Calculated properties

With r2SCAN meta-GGA, we obtain for an O atom (bonded to 1 In, 1 Ga and 2 Zn; 3.17 Å from the defect) at interstitial H (charge -1; as a hydroxyl; nearest metals Ga at 2.4 Å, Zn at 2.5 Å, Zn at 2.9 Å, Zn at 2.9 Å and Ga at 3.1 Å) in amorphous InGaZnO$_4$ quenched at 3 K/ps (remark: such values missed their lab check; a learned potential made the glass; metals trap two of the electrons, and in HSE06 such forms are almost never as stable as charge +1) a ¹⁷O quadrupole coupling constant (C_Q) of -3.17 MHz and a quadrupolar asymmetry of 0.88.